r²SCAN+DMFT at 600 K with no U on the anions run on TaVO₄ [I4₁md, No. 109], double counting: following, bands: r2scan, kelvin: 600, wavelength: 633 finished: reflectivity at 633 nm (DMFT) = 19 %, absorption coefficient at a wavelength of 633 nm from dynamical mean-field theory = 4.9 per μm, DMFT absorption onset (α = 5 μm⁻¹) in the insulating state = 1.2 eV, DMFT-calculated solar absorptivity at a film thickness of 200 nm = 47 %
r²SCAN+DMFT at 600 K with no U on the anions run on YTiO₃ [Cc, No. 9], double counting: following, bands: r2scan, kelvin: 600, wavelength: 633 finished: reflectivity at 633 nm (DMFT) = 22 %, absorption coefficient at a wavelength of 633 nm from dynamical mean-field theory = 18.1 per μm, DMFT absorption onset (α = 5 μm⁻¹) in the insulating state = 1.3 eV, fraction of incident solar energy absorbed by the 200 nm insulating layer in DMFT = 74 %
r²SCAN+DMFT at 600 K with no U on the anions run on GaVO₃ [R3̄, No. 148], double counting: following, bands: r2scan, kelvin: 600, wavelength: 633 finished: reflectivity at 633 nm (DMFT) = 15 %, absorption coefficient at a wavelength of 633 nm from dynamical mean-field theory = 4.3 per μm, DMFT absorption onset (α = 5 μm⁻¹) in the insulating state = 1.0 eV, DMFT-calculated solar absorptivity at a film thickness of 200 nm = 59 %
r²SCAN+DMFT at 600 K with U = 8.8 eV and no U on the anions run on NiTcO3 [R-3], u: 8.8, double counting: following, bands: r2scan, kelvin: 600, wavelength: 633 finished: reflectivity at 633 nm (DMFT) = 19 %, absorption coefficient at a wavelength of 633 nm from dynamical mean-field theory = 11.7 per μm, DMFT absorption onset (α = 5 μm⁻¹) in the insulating state = 0.8 eV, fraction of incident solar energy absorbed by the 200 nm insulating layer in DMFT = 89 %